DFT results

With r²SCAN+rVV10 shifted to the HSE06 gap, we obtain for rhombohedral Ba$_3$BeCl$_{18}$Zr$_6$ (R$\bar{3}$c) a RI at 589 nm (polarization ⊥ c) of 2.41 and a refractive index along the c axis at 589 nm of 2.44. Calculations on orthorhombic potassium tetrafluorogallate (KGaF$_4$) (Pnma) with r²SCAN shifted to the HSE06 gap yield a refractive index at 589 nm for light polarized along a of 1.42, an index of refraction for b-polarized light (589 nm) of 1.41 and a refractive index along the c axis at 589 nm of 1.41. Calculations on GaGeSe (R-3m) with r²SCAN+rVV10 shifted to the HSE06 gap yield a RI at 589 nm (polarization ⊥ c) of 3.33 and a refractive index along the c axis at 589 nm of 3.31. Calculations on orthorhombic CrN$_4$Sr$_3$ (Pbca) with r²SCAN shifted to the HSE06 gap yield a refractive index at 589 nm for light polarized along a of 2.59, an index of refraction for b-polarized light (589 nm) of 2.61 and a refractive index along the c axis at 589 nm of 2.64. Calculations on KYHP3O10 (P-1) with r²SCAN shifted to the HSE06 gap yield a n(589 nm) at 57° from the b axis of 1.60, a 589 nm refractive index along an indicatrix axis inclined at 26° to a of 1.61 and a 589 nm refractive index for polarization 36° off the c-axis of 1.62. Calculations on weberite-type NbO$_7$Pr$_3$ with r²SCAN shifted to the HSE06 gap yield a refractive index at 589 nm for light polarized along a of 2.17, an index of refraction for b-polarized light (589 nm) of 2.15 and a refractive index along the c axis at 589 nm of 2.13. With r²SCAN shifted to the HSE06 gap, we obtain for rhombohedral BrF$_2$Rb (R$\bar{3}$m) a RI at 589 nm (polarization ⊥ c) of 1.41 and a refractive index along the c axis at 589 nm of 1.74. Calculations on trigonal As$_2$BaO$_8$Ru (P$\bar{3}$) with r²SCAN shifted to the HSE06 gap yield a RI at 589 nm (polarization ⊥ c) of 1.98 and a refractive index along the c axis at 589 nm of 2.01.